First-principles data

Within r²SCAN+rVV10 with HSE06 band edges, Fd-3m LuRh2(100) on Fm-3m CaO(100) (remark: this method failed a lab check: a barrier's change between two metals on one substrate) is found to have an n-type barrier height of 1.66 eV and a p-type barrier height of 3.65 eV.